Ga<sub>4</sub>C<sub>3</sub> (11-20) surface [#166], 5.1 Å thick film by DFT (PBE) -> electron work function 4.3 eV
MoReSe4 [Cm], sheet, 2 layers by PBE+D3(BJ) -> electron work function 4.2 eV